DFT results

When Zr3LiSe6 (space group P-3m1) is calculated with r²SCAN+rVV10, the bare intraband plasma frequency ħω_p is 2.51 eV, the minimum unscreened plasma energy over polarizations is 0.42 eV, the energy of the lowest-lying plasmon is 0.89 eV, the interband transition threshold is 0.33 eV, the energy width of the transparent range above the plasmon is 0.53 eV and the solar energy absorption of an opaque layer is 66 %.
We ran r²SCAN+rVV10 on GdRaCl5 (space group C2/c) and found that its mean Ra Bader volume is 29.4 Å³, its mean Gd Bader volume is 15.9 Å³ and its mean Cl Bader volume is 28.0 Å³.
We ran r²SCAN+rVV10 shifted to the HSE06 gap on BaH2S8 (space group P-1) and found that its RI (long-wavelength limit) is 2.22, its electronic part of the relative permittivity (ε_el) is 4.91, its refractive index at a wavelength of 589 nm is 2.33, its long-wavelength Δn is 0.392, its double refraction for 589 nm light is 0.482 and its Abbe value is 13.
We ran r²SCAN on BaPtSi (space group P213) and found that its Drude plasma frequency is 2.48 eV, its √⟨v_F²⟩ is 5.33 ×10⁵ m/s and its ρλ is 42.7 ×10⁻¹⁶ Ω m².
When InLaS2 (space group P63/mmc) is calculated with r²SCAN+rVV10, the dE_g/dP is -47.2 meV/GPa, the calculated ∂E_g/∂(ln V) is 2.05 eV, the calculated direct-gap volume deformation potential a_V is 5.87 eV and the inverse volume compressibility is 43.4 GPa.
When LaKFr2F6 (space group Fm-3m) is calculated with r²SCAN, the E_f is -3.50 eV atom⁻¹.
When Rb2ThCl8 (space group C2/m) is calculated with r²SCAN+rVV10, the calculated direct gap E_g,dir with spin-orbit coupling included is 3.19 eV.
When Ni4AlGe3 (space group Cm) is calculated with r²SCAN, the calculated E_g is 0.00 eV.
When SnRhTcHf (space group F-43m) is calculated with r²SCAN, the Hf 5d projected DOS at the Fermi level (states/eV per Hf atom) is 0.025, the Tc 4d projected DOS at the Fermi level (states/eV per Tc atom) is 0.041, the Rh 4d projected DOS at the Fermi level (states/eV per Rh atom) is 0.058, the Sn 5s projected DOS at the Fermi level (states/eV per Sn atom) is 0.00 and the Sn 5p projected DOS at the Fermi level (states/eV per Sn atom) is 0.009.
When Zn2Pt3Mg (space group Cmmm) is calculated with r²SCAN, the calculated electronic band gap E_g with SOC included is 0.00 eV.
When NiCu2SiS4 (space group Fmm2) is calculated with r²SCAN, the elastic constant C11 is 145 GPa, the elastic constant C12 is 41.0 GPa, the elastic constant C13 is 68.1 GPa, the elastic constant C22 is 169 GPa, the elastic constant C23 is 68.7 GPa and the elastic constant C33 is 119 GPa.
When PaYN2Se (space group I4mm) is calculated with r²SCAN, the valence-band separation E_v1 − E_v2 is 0.00 eV.